compound & case & theory & remark & total electron-impact ionization cross section at 8 eV [Å²] & total electron-impact ionization cross section at 10 eV [Å²] & total electron-impact ionization cross section at 12 eV [Å²] & total electron-impact ionization cross section at 15 eV [Å²] & total electron-impact ionization cross section at 20 eV [Å²] & total electron-impact ionization cross section at 30 eV [Å²] \\
\hline
gaseous La(NEtMe)2(OH) & name: bis(ethylmethylamido)(hydroxo)lanthanum & binary-encounter-Bethe (BEB) theory on G0W0 levels//ωB97X-D3(BJ) & not checked against measurements & 0.260 & 1.30 & 2.90 & 6.41 & 13.4 & 23.2 \\
gaseous Ru(MeCp)(dmpd) & name: (2,4-dimethylpentadienyl)(methylcyclopentadienyl)ruthenium & binary-encounter-Bethe (BEB) theory on G0W0 levels//ωB97X-D3(BJ) & not checked against measurements & 0.311 & 2.15 & 4.49 & 9.23 & 18.4 & 31.0 \\